Simulation summary

crystal	symmetry	functional	remark	energy of mixing from In3Al2P5 and In3Ga2P5 in the R3m structure [meV/atom]
In₃AlGaP₅	Pm	PBE0-1/3	doubtful: it includes the strain energy of another functional's geometry	0.292